* saddle point for S migration into the Rh(111) surface, θ_S = 1.8 atoms/nm², between the lowest surface minimum and the lowest subsurface minimum at depth ≤ 2.15 Å: rev-vdW-DF2 (remark: the saddle leads to a state with a displaced host atom) lower transverse-mode frequency of sulfur in the rigid-lattice approximation 275 cm^-1, ν⊥(S) (higher of two modes perpendicular to the path, fixed host) 485 cm^-1